Calculated properties

[r2SCAN meta-GGA] pseudobrookite-type Sc₂TiO₅, (001) facet, thickness t = 20.0 Å: computed direct band gap = 3.739 eV
[HSE06 hybrid DFT] tetragonal Be1 C1 N2 (space group I4̄2d), (110) facet, thickness t = 10.9 Å: computed direct band gap = 5.804 eV